inverse spinel zinc orthostannate [P4₁22], Ni_Sn, each chemical potential set to the energy per atom of the pure element by rev-vdW-DF2 with HSE06 band edges (remark: not checked against measurements) => defect formation energy at mid-gap 2.86 eV, stable charge state q at midgap E_F 0.00 e
bare Pt(111), C atom (in C6H5CoO; bonded to O and Co, and to Pt of the surface) of the adsorbed product of the step CoCp(CO)2 → Co(C5H5)(CO)* + CO*, coverage 0.94 per nm² by PBEsol ΔSCF on r²SCAN+rVV10 geometries (remark: its lab check passed, but had no case like this; not fully relaxed in its magnetic state; the product may have lower forms) => E_B(C 1s) (E_F = 0, calibrated to one experimental line) 285.82 eV